Simulation summary

With r2SCAN+rVV10, we obtain for γ-indium(III) selenide in P6_1 a shear modulus of elasticity of 14 GPa and a Young's modulus of 35 GPa.

With r2SCAN, we obtain for triclinic LAMOX (La2Mo2O9) in P1 a shear modulus of elasticity of 36 GPa and a Young's modulus of 94 GPa.

With r2SCAN+rVV10, we obtain for trigonal KBiMgCl6 in P-31c a shear modulus of elasticity of 8 GPa and a Young's modulus of 21 GPa.

With r2SCAN+rVV10, we obtain for rock-salt lanthanum antimonide a shear modulus of elasticity of 34 GPa and a Young's modulus of 84 GPa.

Calculations on mullite-type BiMn2O5 with r2SCAN yield a shear modulus of elasticity of 75 GPa and a Young's modulus of 192 GPa.

Calculations on rhombohedral GdY2Ni9 in R-3m with r2SCAN yield a shear modulus of elasticity of 60 GPa and a Young's modulus of 158 GPa.

With r2SCAN, we obtain for Pd5AlP in P4/mmm a shear modulus of elasticity of 71 GPa and a Young's modulus of 189 GPa.

Calculations on hexagonal LaPt5 in P6/mmm with r2SCAN yield a shear modulus of elasticity of 77 GPa and a Young's modulus of 205 GPa.

Calculations on hexagonal Hf9Mo4Si in P6_3/mmc with r2SCAN yield a shear modulus of elasticity of 63 GPa and a Young's modulus of 165 GPa.

Calculations on hexagonal IrAl3 in P6_3/mmc with r2SCAN yield a shear modulus of elasticity of 63 GPa and a Young's modulus of 168 GPa.

Calculations on triclinic Hg7Cd16RhSe16S8 in P1 with r2SCAN+rVV10 yield a shear modulus of elasticity of 14 GPa and a Young's modulus of 39 GPa.

With r2SCAN+rVV10, we obtain for orthorhombic Sm2Se2S in Pnma a shear modulus of elasticity of 35 GPa and a Young's modulus of 91 GPa.

With r2SCAN+rVV10, we obtain for monoclinic Na2WTe4O12 in C2/c a shear modulus of elasticity of 25 GPa and a Young's modulus of 65 GPa.

With r2SCAN+rVV10, we obtain for hexagonal AlZr4N3 in P6_3/mmc a shear modulus of elasticity of 125 GPa and a Young's modulus of 309 GPa.

With r2SCAN, we obtain for cubic ScTi3C4 in Pm-3m a shear modulus of elasticity of 157 GPa and a Young's modulus of 384 GPa.

With r2SCAN, we obtain for triclinic Ta7Nb8PbC16 in P-1 a shear modulus of elasticity of 195 GPa and a Young's modulus of 478 GPa.

With r2SCAN, we obtain for Zr2Ru5SiB2 in P4/mbm a shear modulus of elasticity of 135 GPa and a Young's modulus of 346 GPa.

With r2SCAN, we obtain for monoclinic calcium acid pyrophosphate (CaH2P2O7) in C2/c a shear modulus of elasticity of 28 GPa and a Young's modulus of 70 GPa.

With r2SCAN, we obtain for Ti2CrB6 in P6/mmm a shear modulus of elasticity of 235 GPa and a Young's modulus of 534 GPa.

With r2SCAN, we obtain for orthorhombic MnIr2 in Cmcm a shear modulus of elasticity of 162 GPa and a Young's modulus of 402 GPa.

With r2SCAN+rVV10, we obtain for trigonal SrGaSiH in P3m1 a shear modulus of elasticity of 48 GPa and a Young's modulus of 113 GPa.

With r2SCAN+rVV10, we obtain for triclinic Cs8FeAu8I16Br7 in P1 a shear modulus of elasticity of 6 GPa and a Young's modulus of 16 GPa.

With r2SCAN, we obtain for rhombohedral Ti11RhB24 in R-3m a shear modulus of elasticity of 238 GPa and a Young's modulus of 547 GPa.

Calculations on monoclinic PbMn15O4F24 in Cm with r2SCAN+U yield a shear modulus of elasticity of 34 GPa and a Young's modulus of 93 GPa.

With r2SCAN, we obtain for triclinic Ca12RhV7O32 in P1 a shear modulus of elasticity of 32 GPa and a Young's modulus of 86 GPa.

Calculations on tetragonal Cu2MgSiSe4 in I-42m with r2SCAN+rVV10 yield a shear modulus of elasticity of 26 GPa and a Young's modulus of 69 GPa.

With r2SCAN, we obtain for tetragonal Zn3Mn9O16 in P-4m2 a shear modulus of elasticity of 58 GPa and a Young's modulus of 154 GPa.

With r2SCAN, we obtain for tetragonal Sc2BiO in P4/nmm a shear modulus of elasticity of 38 GPa and a Young's modulus of 100 GPa.

With r2SCAN+rVV10, we obtain for trigonal Nb2MoO6 in P-31m a shear modulus of elasticity of 91 GPa and a Young's modulus of 236 GPa.

With r2SCAN, we obtain for hexagonal Ti2Ge in P-62m a shear modulus of elasticity of 81 GPa and a Young's modulus of 204 GPa.

Calculations on hexagonal LaMgCu2 in P6_3/mmc with r2SCAN yield a shear modulus of elasticity of 24 GPa and a Young's modulus of 62 GPa.

With r2SCAN, we obtain for cubic NaCu6O8 in Fm-3m a shear modulus of elasticity of 44 GPa and a Young's modulus of 121 GPa.